Formula  Space group  Method  Result
triclinic MnTlGe2Br8  P-1  r²SCAN+U+rVV10 shifted to the HSE06 gap  long-wavelength refractive index 2.44; optical permittivity ε_opt 5.95; index of refraction at 589 nm 2.20; long-wavelength refractive-index anisotropy 0.381; double refraction for 589 nm light 0.416; photon energy at which the direct absorption coefficient reaches 1 μm⁻¹ 0.94 eV
monoclinic Rb2Sb4O11  C2/m  r2SCAN  electron mass 18° off the [101] direction 0.36 m_e; me*[010] 0.38 m_e; electron mass 31° off the [10−1] direction 0.46 m_e